Computed values

Calculations on Ru2NbGe in Fm-3m with PBEsol yield a net magnetic moment of 0.0 μB/atom.

Calculations on NaNiVO4 in R-3 with r2SCAN yield a bulk modulus of 79 GPa.

Calculations on BaTe2 in I4/mmm, no. 139 with PBEsol yield a net magnetic moment of 0.0 μB/atom.

Calculations on MgCu6Ga6 in Immm, no. 71 with r2SCAN yield a spin polarisation of the current, negative for the minority spin of 0.00 %, a lowest plasma frequency of any direction of 5.34 eV, a highest plasma frequency of any direction of 5.68 eV, a resistivity times mean free path of 12.7 10⁻¹⁶ Ω m², a resistivity times mean free path, along the best axis of 11.9 10⁻¹⁶ Ω m² and a resistivity times mean free path, along the worst axis of 13.4 10⁻¹⁶ Ω m².

Calculations on ScGaO3 in C2/m with a fit to the RPA's screening (on r2SCAN's bands) yield an inverse range of the screening of 1.44 Å⁻¹.

Calculations on Ac2Te3S2 (010) in Cmcm, no. 63 with r2SCAN yield a work function of 5.0 eV.

Calculations on Cs2MgCd2Te4 in Pnma with r2SCAN+rVV10 yield a net magnetic moment of 0.0 μB/atom.

Calculations on MgHfN2 in I41/amd with r2SCAN yield a formation energy of -1.7 eV/atom.

With r2SCAN, we obtain for Ti3Nb4WC8 in R-3m, no. 166 a volume of 11 Å³/atom.

With r2SCAN+rVV10, we obtain for InAlSb2 in R3m, no. 160 (temperature: 300) a lattice thermal conductivity in its best direction at 300 K by the Boltzmann equation in r2SCAN of 17.93 W/(m K), a mean lattice thermal conductivity with one isotope of each element at 300 K by the Boltzmann equation in r2SCAN of 16.54 W/(m K), a share of the heat-carrying phonons' scattering that is by four-phonon collisions at 300 K by the Boltzmann equation in r2SCAN of 19.5 %, a free path beyond which half of the heat is carried at 300 K by the Boltzmann equation in r2SCAN of 129.9 nm, a lattice thermal conductivity along a at 300 K by the Boltzmann equation in r2SCAN of 17.93 W/(m K) and a lattice thermal conductivity along b at 300 K by the Boltzmann equation in r2SCAN of 17.93 W/(m K).

With r2SCAN, we obtain for Ti3B2C2 in R-3m, no. 166 a volume of 9 Å³/atom.

Calculations on Mo8O15N in P1 with PBEsol yield a net magnetic moment of 0.0 μB/atom.

Calculations on the (110) surface of K5InS4 in Pbca with r2SCAN+rVV10 (remark: perhaps lowered by a distortion) yield a surface energy of 0.3 J/m2.

With r2SCAN+rVV10, we obtain for ZnInSbTe in R3m, no. 160 a formation energy of -0.3 eV/atom.

Calculations on GeSi in P21, no. 4 with HSE06 yield a calculated band gap of 1.0 eV. Experimentally, Si0.5Ge0.5 (alloy, amorphous) has an optical gap of 1.43 eV (film, hydrogenated a-Si,Ge:H, about 50 at.% Ge, magnetron sputtered, Tauc plot).

With r2SCAN, we obtain for Cr3Al2Ge4 in Pmmn, no. 59 a bulk modulus of 105 GPa.

Calculations on Hf2TiSnB4 in P-6m2, no. 187 with Meep, on r2SCAN yield a wire grid's extinction ratio at 248 nm of 31.7 dB and a wire grid's transmittance at 248 nm of 47 %.

With r2SCAN+rVV10, we obtain for CsHg3Cd3GeAs3Se12 (10-10) in R3, no. 146 (remark: may be polar) a surface energy of 0.5 J/m2.

With B3LYP, we obtain for Li2Ti3Pd2AuInAl2 in P3m1, no. 156 a net magnetic moment of 0.0 μB/atom.

Calculations on ZrW2N4 in Cc, no. 9 with r2SCAN yield a density of 10.65 g/cm³, an energy above competing phases of 28 meV/atom and a cohesive energy of 6.93 eV/atom.

With r2SCAN, we obtain for KBaHfTaO6 in F-43m, no. 216 a calculated band gap of 3.4 eV.

Calculations on Ba3Nb5O14N in P4bm, no. 100 with r2SCANh yield a volume of 14 Å³/atom.

With r2SCAN, we obtain for BeAs in I4/mmm, no. 139 a net magnetic moment of 0.0 μB/atom.

Calculations on Cu7Zn2Al in Cmmm, no. 65 with r2SCAN yield a density of 8.29 g/cm³, an energy above competing phases of 6 meV/atom, a cohesive energy of 3.50 eV/atom and a states at Fermi level of 0.30 per eV per atom.

Calculations on SrCaAgInAs2H2 in Pmna, no. 53 with r2SCAN yield a formation energy of -0.7 eV/atom.

With r2SCAN+rVV10, we obtain for Zn7(CN2)6(OH)F (010) in Imm2, no. 44 a surface energy of 0.6 J/m2.

Calculations on Ti5HgB8 in P-6m2, no. 187 with r2SCAN yield a net magnetic moment of 0.0 μB/atom.

Calculations on Rb4O in P2/c, no. 13 with optB86b-vdW yield a density of 2.29 g/cm³, an energy above competing phases of 0 meV/atom and a states at Fermi level of 0.43 per eV per atom.

Calculations on CsY7Bi2Te6 in R-3m, no. 166 with r2SCAN+rVV10 yield a shear modulus of 26 GPa and a Young's modulus of 67 GPa.

With r2SCAN, we obtain for TaNb4Cd5 in Amm2, no. 38 a formation energy of 0.0 eV/atom.

Calculations on Cu5Co4AlO10 in R-3m, no. 166 with r2SCAN+U with the gap of HSE06, with independent particles yield a film's extinction coefficient k at 248 nm of 1.63 and a film's refractive index n at 248 nm of 2.81.

Calculations on ZnNiP2O7 in P21/c, no. 14 with r2SCAN+U yield a free path beyond which half of the heat is carried at 300 K by the Boltzmann equation in r2SCAN+U of 33.0 nm and a share of the heat-carrying phonons' scattering that is by four-phonon collisions at 300 K by the Boltzmann equation in r2SCAN+U of 10.0 %.